Simulation summary

[HSE06] α-Al2O3, fluorine-vacancy pair (F_O–V_O), μ_tot(q = 0) = 1 μB, μ_tot(q = -1) = 0 μB: trap level Et − Ev (0/−1) = 7.05 eV, trap depth Ec − Et (0/−1) = 1.07 eV
[HISS] baddeleyite (ZrO2), palladium-on-zirconium substitution (Pd_Zr), total spin moment of 1 μB in the -1 charge state and 0 μB in the -2 charge state, with a metastable structure in the -1 charge state (remark: this method missed its lab check): trap level Et − Ev (−1/−2) = 2.31 eV, trap depth Ec − Et (−1/−2) = 3.83 eV
[HSEsol] alpha-quartz SiO2, aluminum-aluminum pair (Al_Si–Al_Si), energetically preferred configuration in each charge state (remark: not checked against measurements): trap level Et − Ev (0/−1) = 1.31 eV, ∂(ε(0/-1) − E_VBM)/∂P = -33 meV/GPa, linear pressure coefficient of E_CBM − ε(0/-1) = 137 meV/GPa
[HSEsol] wurtzite ZnO in No. 186, aluminum-copper pair (Al_Zn–Cu_Zn), energetically preferred configuration in each charge state (remark: its two charges lie on unlike sites or axes; not checked against measurements): trap level Et − Ev (+1/0) = 2.24 eV, ∂(ε(+1/0) − E_VBM)/∂P = 1 meV/GPa, linear pressure coefficient of E_CBM − ε(+1/0) = 13 meV/GPa
[r2SCAN with HSE06 band edges] GaAl3P4 in No. 215, carbon interstitial (C_i), ordered alloy (remark: a lower state may be missing; a charge may not be stable): trap level Et − Ev (+2/+1) = 0.21 eV, trap depth Ec − Et (+2/+1) = 2.09 eV, trap level Et − Ev (0/−1) = 1.86 eV, trap depth Ec − Et (0/−1) = 0.45 eV, trap level Et − Ev (−1/−2) = 2.07 eV, trap depth Ec − Et (−1/−2) = 0.24 eV
[G₀W₀@r2SCAN + r2SCAN relaxation energies] InAlP2 in No. 115, platinum interstitial (Pt_i) (remark: a lower state may be missing; spin-orbit coupling matters here, and is left out; less sure for a partly filled d or f shell; not converged with the cell's size; not checked against measurements): trap level Et − Ev (+1/0) = 0.59 eV
[HSE06] monoclinic HfO2 in No. 14, oxygen divacancy (V_O–V_O), first O site 4-coordinate by Hf, mean 2.20 Å, second O site 4-coordinate by Hf, mean 2.20 Å, spin-only moments 1 μB (charge -1) and 0 μB (charge -2) (remark: the spin is unsure): trap level Et − Ev (−1/−2) = 5.31 eV, trap depth Ec − Et (−1/−2) = 0.40 eV
[r2SCAN with HSE06 band edges] rutile GeO2 in No. 136, cobalt interstitial (Co_i) (remark: a lower state may be missing; less sure for a partly filled d or f shell; the host's gap may be too narrow): trap level Et − Ev (+2/+1) = 2.88 eV, trap depth Ec − Et (+2/+1) = 0.87 eV
[r2SCAN with HSE06 band edges] cubic Y2O3 in No. 206, iron-on-yttrium substitution (Fe_Y), site 8a, first coordination shell 6 × O, average site–O distance 2.28 Å (remark: less sure for a partly filled d or f shell; the host's gap may be too narrow; this method missed its lab check): trap level Et − Ev (+2/+1) = 1.15 eV, trap depth Ec − Et (+2/+1) = 4.50 eV, trap level Et − Ev (+1/0) = 1.45 eV, trap depth Ec − Et (+1/0) = 4.20 eV, trap level Et − Ev (0/−1) = 3.64 eV, trap depth Ec − Et (0/−1) = 2.02 eV
[HSE06] zinc-blende InP in F-43m, Be on In's site next to P on In's site, in its lowest form at each charge: trap level Et − Ev (0/−1) = 1.25 eV, ∂(ε(0/-1) − E_VBM)/∂P = 19 meV/GPa, linear pressure coefficient of E_CBM − ε(0/-1) = 70 meV/GPa
[r2SCAN] diamond cubic Si, zinc-fluorine pair (Zn_Si–F_i), energetically preferred configuration in each charge state: trap level Et − Ev (0/−1) = 0.25 eV, ∂(ε(0/-1) − E_VBM)/∂P = -1 meV/GPa, linear pressure coefficient of E_CBM − ε(0/-1) = -17 meV/GPa
[DD-r2SCAN] monoclinic Ga2O3, calcium-iron pair (Ca_Ga–Fe_Ga), energetically preferred configuration in each charge state (remark: not checked against measurements): trap level Et − Ev (0/−1) = 1.62 eV, ∂(ε(0/-1) − E_VBM)/∂P = 21 meV/GPa, linear pressure coefficient of E_CBM − ε(0/-1) = 24 meV/GPa
[DD-r2SCAN] zinc blende SiGe, boron-vacancy pair (B_Si–V_Si), ordered alloy, total magnetic moment 0 μB for q = +1 and 1 μB for q = 0 (remark: the same atoms are lower as another defect): trap level Et − Ev (+1/0) = 0.10 eV, trap depth Ec − Et (+1/0) = 1.00 eV
[G₀W₀@r2SCAN + r2SCAN relaxation energies] HfZrO4 in No. 4, gold-on-hafnium substitution (Au_Hf), ordered alloy (remark: spin-orbit coupling matters here, and is left out; less sure for a partly filled d or f shell; the host's gap may be too narrow; not converged with the cell's size; not checked against measurements): trap level Et − Ev (+1/0) = 1.27 eV, trap level Et − Ev (0/−1) = 1.43 eV, trap level Et − Ev (−1/−2) = 2.94 eV, trap level Et − Ev (−2/−3) = 3.17 eV
[HSE06] 4H-SiC, aluminum-scandium pair (Al_Si–Sc_Si), energetically preferred configuration in each charge state (remark: the spin is unsure; not checked against measurements): trap level Et − Ev (0/−1) = 0.35 eV, ∂(ε(0/-1) − E_VBM)/∂P = 3 meV/GPa, linear pressure coefficient of E_CBM − ε(0/-1) = -1 meV/GPa
[HSE06 on r2SCAN geometries] extra Sr atom in hydrogenated amorphous silicon carbide (SiC:H) with 42% H, ensemble mean over amorphous models, lowest-energy site in each (remark: not checked against measurements; the glass is a bond-switching model; a charge between them is left out, as it didn't stay on the guest): trap level Et − Ev (+2/0) = 1.42 eV